## Sn₃Pd₁₂Hf (P4/mmm, #123)
DFT (r2SCAN) results
DOS at EF: 0.20 per eV per atom

## In₃AgY (I4mm, #107)
DFT (r2SCAN) results
V/N: 24.3 Å³/atom

## VO₂F (P1, #1)
DFT (r2SCAN) results
splitting of the top two valence bands: 0.24 eV

## Zn3Sn2O7 (Cmc21)
GW (G0W0 from r2SCAN) results
computed smallest valence-to-conduction band separation at the same k-point: 3.35 eV
quasiparticle renormalization factor Z at the VBM: 0.77
Z_CBM: 0.83
computed SOC-corrected band gap: 3.35 eV
computed minimum direct band gap with spin-orbit coupling: 3.35 eV

## K2Li2USe4 (C2/m)
r2SCAN+rVV10 results
magnetic moment at the U site: 2.00 Bohr magnetons

## ordered AuSn₀.₅Ge₀.₅ (R3̄m, #166)
hybrid DFT (HSE06) results
computed electronic band gap: 0.00 eV

## C8H14Cu2N6O5 (C2/c)
r2SCAN+rVV10 results
Vzz(Cu): 5.50 ×10²¹ V/m²
EFG asymmetry parameter η at the Cu site: 0.88
magnitude of e²qQ/h at the Cu site: 29.3 MHz
highest ν_NQR(Cu): 16.4 MHz

## C₆H₂₂N₂O₆P₂ (P2₁/c, #14)
r2SCAN+rVV10 results
mh* at 12° from [101̄]: 10 m_e
m*h,b: 11 m_e

## C₁₆H₁₆Br₂O₄S₂ (C2/c, #15)
r2SCAN + SOC results
electronic band gap at the r2SCAN+SOC level: 3.85 eV

## IrZr₂P (P2₁/m, #11)
DFT (r2SCAN) results
intraband plasma frequency: 3.29 eV
root mean square (RMS) electron velocity on the Fermi surface: 3.53 ×10⁵ m/s
bulk resistivity × electron mean free path: 17.7 ×10⁻¹⁶ Ω m²
smallest principal plasma frequency: 2.66 eV
maximum plasma energy ħω_p: 3.78 eV
resistivity–mean free path product along the best axis: 14.9 ×10⁻¹⁶ Ω m²

## Ag3PTe4 (Pmn21)
r2SCAN+rVV10 results
Vzz(P): 0.31 ×10²¹ V/m²
EFG asymmetry parameter η at the P site: 0.68

## C₁₀H₁₂O₄S (P2₁, #4)
r2SCAN+rVV10 results
mean Bader effective charge QB of C: 0.15 e
mean Bader effective charge QB of H: 0.08 e
mean Bader effective charge QB of O: -1.28 e
mean Bader effective charge QB of S: 2.63 e

## Y2Pt3Al9 (C2/c)
DFT (r2SCAN) results
magnetization: 0.048 T
spin polarisation P(EF): 76 %

## Sr2Ru3B5 (C2)
DFT (r2SCAN) results
Vzz(Sr): -8.73 ×10²¹ V/m²
EFG asymmetry parameter η at the Sr site: 0.32
magnitude of e²qQ/h at the Sr site: 64.4 MHz
highest ν_NQR(Sr): 10.6 MHz

## K2NiF4-type NiLa₂O₄
r2SCAN+U results
bulk modulus: 160 GPa

## Pd₂LaCaP₂ (P6₃/mmc, #194)
DFT (r2SCAN) results
mean Ca Bader volume: 13.4 Å³
mean La Bader volume: 20.7 Å³
mean Pd Bader volume: 21.6 Å³
mean P Bader volume: 22.6 Å³